Simulation summary

Within r2SCAN meta-GGA, ScZrIrZn in F-43m is found to have a reflection dip wavelength λ_dip of 480 nm and a R_min at the reflectivity dip of 35 %.
Sr8Al in I4/mmm was studied in r2SCAN meta-GGA, where its reflection dip wavelength λ_dip equals 390 nm and its R_min at the reflectivity dip equals 42 %.
Within r2SCAN meta-GGA, Ti6C5F in C2/m is found to have a reflection dip wavelength λ_dip of 540 nm and a R_min at the reflectivity dip of 37 %.
RhIn4 in P4/mmm was studied in r2SCAN meta-GGA, where its reflection dip wavelength λ_dip equals 530 nm and its R_min at the reflectivity dip equals 55 %.
Within r2SCAN meta-GGA, BaCu2Si in Cmcm is found to have a reflection dip wavelength λ_dip of 420 nm and a R_min at the reflectivity dip of 37 %.
ZrNb7 in R-3m was studied in r2SCAN meta-GGA, where its reflection dip wavelength λ_dip equals 560 nm and its R_min at the reflectivity dip equals 51 %.
Within r2SCAN meta-GGA, La5CuAg4 in P4/mmm is found to have a reflection dip wavelength λ_dip of 580 nm and a R_min at the reflectivity dip of 48 %.
Within r2SCAN meta-GGA, SrAgSi2 in Cmcm is found to have a reflection dip wavelength λ_dip of 480 nm and a R_min at the reflectivity dip of 39 %.
Within r2SCAN+rVV10, BaScBi in I4/mmm is found to have a reflection dip wavelength λ_dip of 740 nm and a R_min at the reflectivity dip of 30 %.
ScNiPtZn in I-4m2 was studied in r2SCAN meta-GGA, where its reflection dip wavelength λ_dip equals 450 nm and its R_min at the reflectivity dip equals 44 %.
Y8ZnAs3Te4 in R-3m was studied in r2SCAN+rVV10, where its reflection dip wavelength λ_dip equals 620 nm and its R_min at the reflectivity dip equals 23 %.
Within r2SCAN meta-GGA, Ba3CaNi in Pm-3m is found to have a reflection dip wavelength λ_dip of 470 nm and a R_min at the reflectivity dip of 52 %.